DFT results

compound	space group	system	theory	remark	result
AgTeS₂	Pmn2₁	external pressure of 1 GPa	PBEsol	-	volume per atom 22.4 Å^3/atom
Ca2BiNbO6	C2/m	-1% uniaxial strain along [010]	GLLB-SC	-	mh* (harmonic average over directions) 0.632 m₀
PtYb	Pm-3m	+1.2% equibiaxial strain in (111)	r2SCAN	doubtful: the average over energy may be far from the value at the Fermi level itself, and can even change the other way	electronic DOS in a window of about ±0.2 eV centered on the Fermi energy 9.555 states/eV per atom
Sn₂Cu₃Pd₃	Pmmm	-	r2SCAN	-	calculated Eg 0.00 eV
Fe6ZnSi	P-6m2	-	PET-OMat-S (machine-learned potential)	-	elastic stiffness constant C44 45.70 GPa; Poisson's ratio νH in the Hill approximation 0.342; isotropic aggregate VP 5.340 km/s; isotropic aggregate VS 2.619 km/s; Debye temperature from elastic constants 385.6 K
LuFeSi	P4/nmm	-	r2SCAN	-	electronic DOS in a window of about ±0.2 eV centered on the Fermi energy 0.675 states/eV per atom; arithmetic mean of the Voigt and Reuss shear moduli 71.84 GPa; polycrystalline Young's modulus (Hill) 179.0 GPa; elastic stiffness constant C11 247.1 GPa; elastic stiffness constant C12 70.31 GPa; elastic stiffness constant C13 70.37 GPa
NiZrO3	R-3	-	PBEsol	-	maximum spin magnetic moment on a single atom 1.559 μ_B
ZnBe₃Te₃S	R3m	ordered Cm structure with 50% unlike-atom pairs	HSE12	doubtful: it includes the strain energy of another functional's geometry	energy relative to the ordered R3m structure -0.008 meV per atom